Calculated properties

compound  space group  measured  theory  result
VSeBr  #12  -  r2SCAN+rVV10  magnetisation 0.33 T
ordered Ba₀.₅Sr₀.₅CaIn  #164  -  r2SCAN  magnetisation 0.082 T; spin polarisation at Fermi level -39 %
K₄VP₂S₉  #33  -  r2SCAN+rVV10  magnetisation 0.028 T
NaCeP₂O₇  #62  -  r2SCAN+U  magnetisation 0.081 T
Mn₃Fe  #123  -  r2SCAN  magnetisation 1.10 T; spin polarisation at Fermi level -76 %
orthoferrite EuFeO3  Pnma  saturation magnetisation 0.008369 T (weak ferromagnetism of canted antiferromagnet)  r2SCAN+U  magnetisation 1.20 T
Sc7Cl10  C2/m  -  r2SCAN  magnetisation 0.014 T
CsAg₂MoCl₈  #2  -  r2SCAN+U+rVV10  magnetisation 0.037 T; spin polarisation at Fermi level 89 %
YHf₃Fe₈  #160  -  r2SCAN  magnetisation 0.94 T; spin polarisation at Fermi level 5 %
UFe₂Ni  #123  -  r2SCAN  magnetisation 0.34 T; spin polarisation at Fermi level -87 %
Ti2VCo3  P4/mmm  -  r2SCAN  magnetisation 0.59 T; spin polarisation at Fermi level 62 %
CrMnFe2N  P4/mmm  -  r2SCAN  magnetisation 1.08 T; spin polarisation at Fermi level -64 %
Rb3NaU2Se6  C2/m  -  r2SCAN+rVV10  magnetisation 0.13 T; spin polarisation at Fermi level 100 %
TiNiRuPt  #47  -  r2SCAN  magnetisation 0.13 T; spin polarisation at Fermi level -1 %
NiSiF₆·6H₂O  #148  -  r2SCAN+U+rVV10  magnetisation 0.11 T
BaLaCoO₄  #8  -  r2SCAN+U  magnetisation 0.24 T; spin polarisation at Fermi level 100 %
Cr₂CoIr₉  #123  -  r2SCAN  magnetisation 0.014 T; spin polarisation at Fermi level 24 %
Gd₃Pt₄  #148  -  r2SCAN  magnetisation 1.70 T; spin polarisation at Fermi level 29 %
Na4Ac3NpS8  R-3m  -  r2SCAN+rVV10  magnetisation 0.11 T
Ti₃Cu₃Ga₂  #47  -  r2SCAN  magnetisation 0.17 T; spin polarisation at Fermi level 2 %
LiTlPuBr₆  #163  -  r2SCAN+rVV10  magnetisation 0.15 T
Pb₂Cu₇(AsO₄)₆  #2  -  r2SCAN  magnetisation 0.024 T
Li₂TlMnCl₆  #2  -  r2SCAN+U+rVV10  magnetisation 0.19 T
LiV₄S₈  #12  -  r2SCAN  magnetisation 0.25 T; spin polarisation at Fermi level 98 %
Fe3Co  Immm  Fe3Co (phase not stated): saturation magnetisation 2.504 T (298 K)  r2SCAN  magnetisation 2.51 T; spin polarisation at Fermi level -24 %
NbMnPt6  P4/mmm  -  r2SCAN  magnetisation 0.47 T; spin polarisation at Fermi level 6 %
NiPtO₄  #109  -  r2SCAN+U  magnetisation 0.44 T; spin polarisation at Fermi level 7 %
Sr₁₆V₁₂O₃₉  #1  -  r2SCAN+U  magnetisation 0.028 T
SrEuAmNbO₆  #2  -  r2SCAN  magnetisation 1.04 T
NaEu(C₂O₄)(SO₃)·3H₂O  #2  -  r2SCAN+rVV10  magnetisation 0.32 T
Ce₈MnS₁₇  #12  -  r2SCAN  magnetisation 0.099 T; spin polarisation at Fermi level 100 %
La₄CuZnRh₂O₁₂  #2  -  r2SCAN  magnetisation 0.14 T; spin polarisation at Fermi level -100 %